reactant complex of the gas-phase ligand exchange ScCp2Cl + Al(CH3)3 → Sc(CH3)Cp2 + Al(CH3)2Cl, multiplicity: singlet | ωB97X-D3(BJ) | scissile Sc–Cl bond distance: 2.38 angstrom | Mayer bond order of the Sc–Cl bond broken in the reaction: 1.02 | scissile Al–C bond distance: 2.01 angstrom | Mayer bond order of the Al–C bond broken in the reaction: 0.78 | Sc-C internuclear distance for the bond formed in going from reactants to products: 2.48 angstrom | Sc-C MBO (bond formed on reaction): 0.45